W (space group Fm-3m, no. 225)
functional: PBEsol+SOC
density of states within about 0.2 eV of the Fermi energy: 0.985 states/eV per atom
average Fermi velocity: 4.823 10⁵ m/s

BaCa2Zn2Ga2 (space group R-3m, no. 166)
functional: SCAN+rVV10
density of states within about 0.2 eV of the Fermi energy: 0.436 states/eV per atom

CaPdP (space group P63/mmc, no. 194), biaxial ε∥ = +1%, (10-10) plane
functional: WC
density of states within about 0.2 eV of the Fermi energy: 0.605 states/eV per atom

1T-SiTe2 (space group P-3m1, no. 164), uniaxially strained by +2.4% along [1-100], zero transverse strain
functional: rVV10
density of states within about 0.2 eV of the Fermi energy: 0.550 states/eV per atom
average Fermi velocity: 4.466 10⁵ m/s
E_strained − E_unstrained: 3.926 meV atom⁻¹
stress along the uniaxial loading direction (positive for tension): 1.604 GPa